[r2SCAN shifted to the HSE06 gap] olivine-type NaYbGeO4: direct optical absorption onset E_onset at 1 μm⁻¹ = 5.11 eV, calculated absorption threshold measured from the band-gap energy = 0.11 eV, direct optical absorption onset E_onset at 10 μm⁻¹ = 5.20 eV, optical absorption coefficient for vertical transitions at a wavelength of 589 nm = 0.00 per μm, theoretical maximum power conversion efficiency of a 0.5 μm thick solar cell from direct absorption = 0.0 %
[r2SCAN+rVV10 shifted to the HSE06 gap] Ag2TeBr6 (#148): direct optical absorption onset E_onset at 1 μm⁻¹ = 2.94 eV, calculated absorption threshold measured from the band-gap energy = 0.08 eV, direct optical absorption onset E_onset at 10 μm⁻¹ = 3.02 eV, optical absorption coefficient for vertical transitions at a wavelength of 589 nm = 0.00 per μm, theoretical maximum power conversion efficiency of a 0.5 μm thick solar cell from direct absorption = 5.2 %
[r2SCAN+rVV10 shifted to the HSE06 gap] C12H28N6NiO6 (#2): direct optical absorption onset E_onset at 1 μm⁻¹ = 4.67 eV, calculated absorption threshold measured from the band-gap energy = 1.08 eV, direct optical absorption onset E_onset at 10 μm⁻¹ = 5.06 eV, optical absorption coefficient for vertical transitions at a wavelength of 589 nm = 0.00 per μm, theoretical maximum power conversion efficiency of a 0.5 μm thick solar cell from direct absorption = 0.1 %
[r2SCAN+rVV10 shifted to the HSE06 gap] C15H9Br3N2O2 (P1): direct optical absorption onset E_onset at 1 μm⁻¹ = 4.10 eV, calculated absorption threshold measured from the band-gap energy = 0.09 eV, direct optical absorption onset E_onset at 10 μm⁻¹ = 4.34 eV, optical absorption coefficient for vertical transitions at a wavelength of 589 nm = 0.00 per μm, theoretical maximum power conversion efficiency of a 0.5 μm thick solar cell from direct absorption = 0.0 %
[r2SCAN shifted to the HSE06 gap] Bi2O2(SeO4) (#68): direct optical absorption onset E_onset at 1 μm⁻¹ = 4.06 eV, calculated absorption threshold measured from the band-gap energy = 0.53 eV, direct optical absorption onset E_onset at 10 μm⁻¹ = 4.90 eV, optical absorption coefficient for vertical transitions at a wavelength of 589 nm = 0.00 per μm, theoretical maximum power conversion efficiency of a 0.5 μm thick solar cell from direct absorption = 0.0 %
[r2SCAN shifted to the HSE06 gap] Sc(SeO3)(OH) (#2): direct optical absorption onset E_onset at 1 μm⁻¹ = 5.79 eV, calculated absorption threshold measured from the band-gap energy = 0.10 eV, direct optical absorption onset E_onset at 10 μm⁻¹ = 5.92 eV, optical absorption coefficient for vertical transitions at a wavelength of 589 nm = 0.00 per μm, theoretical maximum power conversion efficiency of a 0.5 μm thick solar cell from direct absorption = 0.0 %
[r2SCAN+U+rVV10 shifted to the HSE06 gap] V6O5F19 (#8): direct optical absorption onset E_onset at 1 μm⁻¹ = 4.03 eV, calculated absorption threshold measured from the band-gap energy = 0.46 eV, direct optical absorption onset E_onset at 10 μm⁻¹ = 4.09 eV, optical absorption coefficient for vertical transitions at a wavelength of 589 nm = 0.00 per μm, theoretical maximum power conversion efficiency of a 0.5 μm thick solar cell from direct absorption = 0.1 %
[r2SCAN+U+rVV10 shifted to the HSE06 gap] Mn4(C2O4)(PO4)2·2H2O (#14): direct optical absorption onset E_onset at 1 μm⁻¹ = 4.30 eV, calculated absorption threshold measured from the band-gap energy = 0.62 eV, direct optical absorption onset E_onset at 10 μm⁻¹ = 6.41 eV, optical absorption coefficient for vertical transitions at a wavelength of 589 nm = 0.00 per μm, theoretical maximum power conversion efficiency of a 0.5 μm thick solar cell from direct absorption = 0.2 %
[r2SCAN shifted to the HSE06 gap] KB21H18 (C2): direct optical absorption onset E_onset at 1 μm⁻¹ = 5.44 eV, calculated absorption threshold measured from the band-gap energy = 0.01 eV, direct optical absorption onset E_onset at 10 μm⁻¹ = 5.53 eV, optical absorption coefficient for vertical transitions at a wavelength of 589 nm = 0.00 per μm, theoretical maximum power conversion efficiency of a 0.5 μm thick solar cell from direct absorption = 0.0 %
[r2SCAN shifted to the HSE06 gap] Na2NdBiS4 (#10) (remark: 4f levels left out): direct optical absorption onset E_onset at 1 μm⁻¹ = 3.00 eV, calculated absorption threshold measured from the band-gap energy = 0.39 eV, direct optical absorption onset E_onset at 10 μm⁻¹ = 3.62 eV, optical absorption coefficient for vertical transitions at a wavelength of 589 nm = 0.00 per μm, theoretical maximum power conversion efficiency of a 0.5 μm thick solar cell from direct absorption = 4.3 %
[r2SCAN shifted to the HSE06 gap] RbAlP2O7 (#2): direct optical absorption onset E_onset at 1 μm⁻¹ = 8.50 eV, calculated absorption threshold measured from the band-gap energy = 1.26 eV, direct optical absorption onset E_onset at 10 μm⁻¹ = 9.51 eV, optical absorption coefficient for vertical transitions at a wavelength of 589 nm = 0.00 per μm, theoretical maximum power conversion efficiency of a 0.5 μm thick solar cell from direct absorption = 0.0 %
[r2SCAN shifted to the HSE06 gap] LiVTeO6 (#163): direct optical absorption onset E_onset at 1 μm⁻¹ = 3.11 eV, calculated absorption threshold measured from the band-gap energy = 0.27 eV, direct optical absorption onset E_onset at 10 μm⁻¹ = 3.29 eV, optical absorption coefficient for vertical transitions at a wavelength of 589 nm = 0.00 per μm, theoretical maximum power conversion efficiency of a 0.5 μm thick solar cell from direct absorption = 3.2 %